the C40 TaSi2(0001) / 4 atomic planes of hcp Ru(0001) / C40 TaSi2(0001) junction, listed from the bottom up, matched at 1:3:1 surface cells, strained by up to 1.3%, close-packed rows parallel
functional: DFT (PBEsol)
remark: the same calculation in r2SCAN missed its lab check; an idealized interface; a layer is distorted or partly rebuilt; a lower structure may exist
work of adhesion (between the lower TaSi2 and the Ru): 5.40 J/m²